amorphous In-Ga-Zn oxide (In:Ga:Zn = 1:4:1), O atom (neighbours Ga at 1.92 Å (which has 4 O), Zn at 1.95 Å (4 O), Ga at 2.00 Å (5 O), Ga at 2.01 Å (4 O); 2.87 Å from the defect) at an O vacancy (charge 0; the missing O was bonded to 2 Ga; nearest metals Ga at 1.7 Å, Ga at 1.7 Å, Zn at 2.7 Å, Ga at 2.9 Å and Zn at 3.1 Å)
functional: HSE06 ΔSCF on r2SCAN geometries
remark: not checked against measurements; a learned potential made the glass
core-electron binding energy shift ΔCEBE of O 1s from the O mean in the defect-free film: 0.58 eV

hydrogen loss from the Cp ligand on Al/Ru-terminated RuAl(110) (C₅H₅* → cyclo[CCHCHCHCH]* + H*)
functional: RPBE//rev-vdW-DF2
activation barrier relative to the adsorbed reactant: 0.53 eV

amorphous In-Ga-Zn-O (In:Ga:Zn = 10:1:1), O atom (bonded to 3 In and 1 Zn; 3.17 Å from the defect) at an O vacancy (charge +2; the missing O was bonded to 2 In and 1 Zn; nearest metals Zn at 2.2 Å, In at 2.3 Å, In at 2.9 Å, Ga at 3.0 Å and In at 3.6 Å)
functional: LAK on r2SCAN geometries
remark: such values missed their lab check; a learned potential made the glass
¹⁷O quadrupolar coupling constant C_Q: -3.21 MHz

amorphous In-Zn oxide (In:Zn = 1:3), In atom (with a share of the trapped electrons; neighbours O at 2.19, 2.22, 2.29 and 2.38 Å; nearest metal Zn at 2.82 Å; 2.88 Å from the defect) at interstitial H (charge -1; as a hydroxyl; nearest metals Zn at 2.4 Å, Zn at 2.7 Å, Zn at 2.7 Å, In at 2.8 Å and In at 2.9 Å)
functional: r2SCAN ΔSCF
remark: not checked against measurements; a learned potential made the glass; it may ionize in a larger cell; metals trap two of the electrons, and in HSE06 such forms are almost never as stable as charge +1; includes a lasting rearrangement of the glass; without the cell's charged background, about 0.2 eV higher per unit of positive charge
core-electron binding energy shift ΔCEBE of In 3d from the In mean in the defect-free film: -0.71 eV

free-standing ZrO$_{2}$ slab (parent phase: polar orthorhombic Pca21, orientation: (001), cation layers: 6), polar axis along c, uptake of 1 NH$_{3}$ per face per 27 Å² cell, face polarity as cut
functional: r2SCAN+rVV10
remark: not checked against measurements; the film left that phase as it relaxed, and what it became depends on the search; rough, as the bare film leaves this phase
reaction energy per NH$_{3}$ taken up by the bare film (negative if exothermic): -1.121 eV

Mo adatom on the Si-terminated (112) surface of C11b MoSi$_{2}$, as-cleaved surface cell kept, top atoms shifted to the lowest minimum found
functional: r2SCAN meta-GGA
remark: not checked against measurements; a lower path may exist; may depend on the cell's size; uses lower magnetic states in which it wasn't relaxed; this form of the face wouldn't be stable in equilibrium
ν$_{0}$ along [11$\bar{1}$] from the Vineyard formula: 46 THz
imaginary frequency of the transition state for diffusion along [11$\bar{1}$] (absolute value): 3.6 THz

WC [P-6m2], Os migration by the vacancy mechanism, on C's site, paired with a vacancy of C
functional: optB86b-vdW on r2SCAN geometries
remark: the same calculation in r2SCAN missed its lab check; an upper bound
activation energy of diffusion at a fixed vacancy concentration: 2.25 eV

interstitial Ni atom in a-SiOₓ (x = 1.5), averaged over the lowest-energy site in each cell
functional: r2SCAN+rVV10 on r2SCAN geometries
remark: not checked against measurements; the glass is a bond-switching model; inside a band
(+/2+) defect level above the top of the valence band: -0.51 eV

Nb solute at the CSL-matched Cu(111)‖Ru(0001) interface, one solute per 0.72 nm² of interface, lattice-matched at 13:12 surface cells with a 16.1° twist, mismatch strain of -2.7% and -2.7% taken up by Ru
functional: DFT (PBEsol)
remark: the same calculation in r2SCAN missed its lab check; an idealized interface, with no sites tried inside the Ru; the conductor would break within itself first
Rice-Wang change in work of separation per solute atom, solute on the Cu fracture surface (negative if embrittling): 0.97 eV

perovskite CaTiO3 with 1 Zn for Ti and 2 Nb for Ti in 8 formula units, lowest arrangement found, stress-free, space group P1, pseudocubic axes a ≤ b ≤ c
functional: DFT (PBEsol)
remark: not checked against measurements; includes local shifts around the defects
average polar displacement of Ti along a: 0.030 Å
mean polar off-centring of titanium along the b axis: 0.007 Å
mean Ti polar displacement ⟨u$_{c}$⟩: 0.047 Å

non-crystalline In-Zn oxide of metal composition In:Zn = 5:1, In atom (bonded to 5 O; 3.35 Å from the defect) at an O vacancy holding two H (charge +2; as one H on metal and a hydroxyl; the missing O was bonded to 2 In and 1 Zn; nearest metals Zn at 1.8 Å, In at 2.2 Å, In at 2.5 Å, In at 3.4 Å and In at 3.4 Å)
functional: LAK on r2SCAN geometries
remark: such values missed their lab check, which had only other elements; a learned potential made the glass
quadrupole coupling constant C_Q of ¹¹⁵In: 305 MHz

α-Al$_{2}$O$_{3}$(0001) (hydroxylated, bridging OH: 15.3 nm⁻²), band of the umbrella of CH3 bonded to O (mixed with the antisymmetric deformation of CH3 bonded to O; 2 modes per cell) at the reacting site after the step O-H* + SiPh(OMe)3 → O-SiPh(OMe)2* + MeOH, cell covering 1.4 square nanometres
functional: r2SCAN+rVV10
remark: the product may have lower forms
relative contribution of the named vibration to the band: 58 %